Q: What does r²SCAN+rVV10 give for Sr4LaTi5O15(311) surface (C2/m)?
A: The surface energy γ is 1.58 J/m^2.

Q: What does r²SCAN+rVV10 give for hexagonal Pd2Ge(10-11) surface (P-62m)?
A: The surface energy γ is 1.69 J/m^2.

Task: estimate the r2SCAN result for Ta2GaSb3(101) surface (P-4m2).
Answer: surface energy γ 1.27 J/m^2

Task: estimate the r²SCAN+rVV10 result for the (111) surface of AsTeSe4 (C2/m).
Answer: surface energy γ 0.28 J/m^2

Q: What does r²SCAN+rVV10 give for BiIn2Te3(01-13) surface (P-3m1)?
A: The surface energy γ is 0.39 J/m^2.

Task: estimate the r2SCAN result for Mn2Co3Al(100) surface (Cmmm).
Answer: surface energy γ 2.42 J/m^2

Task: estimate the r²SCAN+rVV10 result for the (20-1) surface of InSiS3 (P1).
Answer: surface energy γ 0.54 J/m^2

Q: What does r2SCAN give for the (001) surface of Y2Ni2Ga (Immm) (no spin)?
A: The surface energy γ is 1.22 J/m^2.